TaWCo6 (I4mm) | SevenNet-0 (machine-learned potential) | Hill-averaged shear modulus G_H 67.15 GPa | aggregate Young's modulus Y (VRH) 185.6 GPa | elastic tensor component C11 313.4 GPa | elastic tensor component C12 243.3 GPa | elastic tensor component C13 230.9 GPa | elastic tensor component C33 314.6 GPa
CsNa2AsSe4 (I-42m) | LDA | directionally averaged hole effective mass (harmonic mean) 1.339 m0
germanium tetrafluoride (GeF4) (I-43m), pressure: 2 GPa | HSE06+BSE | binding energy of the first direct exciton 3.094 eV | lowest optically allowed excitonic transition energy 5.765 eV | E_onset (α = 10 μm⁻¹) 5.553 eV | R at 589 nm 3.649 % | refractive index at 589 nm 1.472
TaMoRh8 (Cmmm), -2% (001) biaxial strain | PET-OMat-S (machine-learned potential) | average volume per atom 14.3 A^3/atom
ordered Ba0.5Sr0.5RuO3 (Imm2), +0.75% axial strain in the [001] direction | r²SCAN | first-shell Sr bond distance (max.) 3.132 angstrom | mean lateral strain ε_lat -0.228 %
Mg7Ga (P-6m2) | MACE-MPA-0 (machine-learned potential) | Hill-averaged shear modulus G_H 17.80 GPa | aggregate Young's modulus Y (VRH) 46.26 GPa | elastic tensor component C11 63.02 GPa | elastic tensor component C12 28.08 GPa | elastic tensor component C13 23.96 GPa | elastic tensor component C33 67.69 GPa
Hg2ZnSeTe2 (P3m1), pressure: 6 GPa | TASK (remark: doubtful) | extinction coefficient at 589 nm 0.565
Y2Sc2BiTe3 (Cmmm) | GGA-PBEsol | formation energy -1.15 eV atom⁻¹
NaBaCoH6 (F-43m) | HSE | calculated smallest direct gap 4.428 eV
Ca2Y3TiO8 (Cm) | MACE-MPA-0 (machine-learned potential) | average volume per atom 13.6 A^3/atom
Cu3AsSe4 (Pm) | r²SCAN | average nearest-neighbor distance at the 4-coordinate Se site 2.422 angstrom
NbMnCoPt (Pmmm) | r²SCAN | electronic DOS in a window of about ±0.2 eV centered on the Fermi energy 0.587 states/eV per atom | mean Fermi velocity ⟨v_F⟩ 3.547 10⁵ m/s | spin polarization near E_F -88.21 % | largest local magnetic moment (spin contribution) 3.191 μB